Calculated properties

1. Ag2AlSc in Fm-3m, cubic: DFT-r2SCAN (remark: not checked against measurements) closed electron pockets, proportion of FS area 41 %, fraction of the total Fermi surface area in closed hole pockets 59 %
2. amorphous phase of Si3N4, reaction Si-N + HF → Si-F + H-N of one molecule with one Si-N bond, for one representative 1.74 Å Si–N bond, attacked Si coordinated by 4 N, leaving N by 3 Si, at 93° and 145° to the breaking bond: PBE0-D3(BJ) on r2SCAN+rVV10 geometries (remark: a learned potential made the glass; the molecule splits at another bond first; the attacked bond doesn't fully break) calculated product-state energy gap of the cell at the Gamma point 5.31 eV
3. a-InGaZnO (In:Ga:Zn = 3:1:1), In atom (with a share of the trapped electrons; neighbours O at 2.06, 2.27, 2.27 and 2.65 Å; nearest metal Ga at 2.91 Å; 3.59 Å from the defect) at interstitial H (charge -1; as a hydroxyl; nearest metals Ga at 2.4 Å, Zn at 2.7 Å, Ga at 2.8 Å, Zn at 2.8 Å and Zn at 3.0 Å): r2SCAN ΔSCF (remark: not checked against measurements; a learned potential made the glass; it may ionize in a larger cell; metals trap two of the electrons, and in HSE06 such forms are almost never as stable as charge +1; includes a lasting rearrangement of the glass; without the cell's charged background, about 0.2 eV higher per unit of positive charge) indium 3d core-level binding energy minus its mean value in the film without defects -0.79 eV
4. the gas-phase dissociative electron attachment e⁻ + ZnF2 → ZnF⁻ + F: B2GP-PLYP-D3(BJ)//ωB97X-D3(BJ) (remark: not checked against measurements) thermodynamic threshold (T = 0 K) 3.18 eV
5. Ir(111), with a quarter layer of O in fcc hollows (2×2), Cl atom (in CH3Cl2Si; bonded to Si) of reacted SiMeCl3 (split into CH3Cl2Si (on Ir and O) and Cl (on Ir)), coverage 0.98 per nm²: r2SCAN+rVV10 (remark: other products may be lower) length of the Cl–Si bond 2.04 Å, height h above the top non-H atom of the adsorbate-free slab 3.5 Å
6. clean (110) facet of W, MoOF4 adsorbed on a full inhibitor layer of acetic acid (bound by AcOH → C2H3O2* + ½ H2; 7.4 per nm²), A = 1.48 nm², P = 10 Pa: transition-state theory on r2SCAN+rVV10 (remark: not checked against measurements; each molecule is taken to wait as the bound ion; the adsorbed precursor is ionized, so this holds only at about one per cell; with estimated vibrations) log10 of the equilibrium site occupancy (fraction of sites) by the intact molecule at 400 °C, neglecting reactions -1.6
7. clean AlN(10-10), etch step CH3Cl(g) → CH3 (on 1 Al and 1 N) + Cl (on 1 Al) (CH3Cl breaking its C-Cl bond), 0.93 nm² surface cell: transition-state theory on r2SCAN+rVV10 (remark: not checked against measurements) log10 of the reaction rate per free site in s⁻¹ from the gas phase at 1 Torr and 250 °C -0.3, log10 of the reaction rate per free site in s⁻¹ from the gas phase at 1 Torr and 600 °C 1.0, log base 10 of the per-second reaction rate constant of the adsorbed species at 25 °C -7.9, log base 10 of the per-second reaction rate constant of the adsorbed species at 250 °C 0.8, log base 10 of the per-second reaction rate constant of the adsorbed species at 600 °C 5.5
8. 3C-CSi in F-43m, cubic, iron in an interstitial position, charge state 0, 2 unpaired spins: r2SCAN + T-matrix and Boltzmann transport (remark: this method missed its lab check; leaves out scattering by the defect's spin or reorientation; may not be converged in the phonon mesh; rough, as it's largely extrapolated to long waves) phonon thermal conductivity at 300 K and a defect density of 1 × 10²¹ cm⁻³ 75.3 W/m-K